Formula, Space group, System, Functional, Result
orthorhombic K3Ag5F8, Amm2, -, r²SCAN, mean bond length at the K site for 6-fold coordination 2.535 Å
hexagonal TaWMo2Co12, P-6m2, "molybdenum-site vanadium, site fraction 1/6", SevenNet-l3i5 (machine-learned potential), ΔE_sub -0.33 eV